- AsAt3 in R-3: DFT (LDA) E$_{f}$ -0.31 eV/atom
- Pt$_{3}$Ta in Pm-3m, cubic: hybrid DFT (HSE06) E$_{f}$ -0.66 eV/atom
- Nowotny–Juza ZnLiAs: RPA@r²SCAN E$_{f}$ -0.62 eV/atom
- AlMg$_{3}$B$_{8}$ in P6/mmm, hexagonal: DFT (PBEsol) E$_{f}$ -0.15 eV/atom
- Li$_{5}$Cl$_{4}$F in R-3m, rhombohedral: DFT (PBEsol) E$_{f}$ -2.04 eV/atom
- ordered Sn$_{0.4}$Ge$_{0.3}$Si$_{0.3}$ in Imm2, orthorhombic: DFT (r2SCAN) E$_{f}$ 0.11 eV/atom
- AlPtNiMn in F-43m, cubic: DFT (PBEsol) E$_{f}$ -0.51 eV/atom
- AlZn$_{2}$LiO$_{4}$ in I-42m, tetragonal: DFT (LDA) E$_{f}$ -2.34 eV/atom
- Sn$_{3}$Pt$_{3}$ScLu$_{2}$Li$_{3}$ in Imm2, orthorhombic: hybrid DFT (HSE06) E$_{f}$ -1.06 eV/atom
- FeZr$_{2}$Ge in P2$_{1}$/m, monoclinic: DFT (r2SCAN) E$_{f}$ -0.42 eV/atom
- NaAgBr2 in R-3m: PBEsol+D3(BJ) E$_{f}$ -1.10 eV/atom
- ReZrS$_{4}$ in Cm, monoclinic: rVV10 E$_{f}$ -1.04 eV/atom
- WMoGeSi3 in Amm2: DFT (PBEsol) E$_{f}$ -0.41 eV/atom
- Hg$_{3}$Cd$_{3}$Se$_{5}$Te in P3m1, trigonal: PET-OMAD-S (machine-learned potential) E$_{f}$ -0.36 eV/atom
- CoFeCrGe in F-43m, cubic: OFR2 (remark: doubtful: it includes the strain energy of another functional's geometry) E$_{f}$ -0.01 eV/atom
- PtTi$_{5}$ in Cmmm, orthorhombic: rev-vdW-DF2 (remark: doubtful: it includes the strain energy of another functional's geometry) E$_{f}$ -0.36 eV/atom
- Al$_{8}$As$_{3}$N$_{5}$ in I-4m2, tetragonal: DFT (r2SCAN) E$_{f}$ -0.81 eV/atom
- Ga$_{2}$In$_{2}$BSb$_{5}$ in I-4m2, tetragonal: MACE-MPA-0 (machine-learned potential) E$_{f}$ 0.06 eV/atom
- thallium tin triiodide in No. 148: hybrid DFT (HSE06) E$_{f}$ -0.69 eV/atom
- BaGeF$_{6}$ in Fm-3m, cubic: DFT (PBEsol) E$_{f}$ -3.08 eV/atom
- Mg4Zn3O7 in I4/mmm: DFT (PBEsol) E$_{f}$ -2.21 eV/atom
- LiZnPO4 in I-4: MS-PBEl E$_{f}$ -2.11 eV/atom
- Bi$_{3}$YO$_{4}$Se$_{2}$ in Amm2, orthorhombic: DFT (r2SCAN) E$_{f}$ -1.63 eV/atom
- Ir$_{2}$HfSc in Cmmm, orthorhombic: r²SCAN+SOC (remark: doubtful: it includes the strain energy of another functional's geometry) E$_{f}$ -1.09 eV/atom